DFT results

Compound & Symmetry & Method & Transverse speed of sound in a polycrystal [km/s] & Elastic Debye temperature [K] \\
\hline
orthorhombic MgCdO$_{2}$ & Pmmn & r²SCAN & 3.541 & 523.8 \\
rhombohedral Al$_{5}$P$_{2}$As$_{3}$ & R3m & GGA-PBEsol & 3.617 & 428.7 \\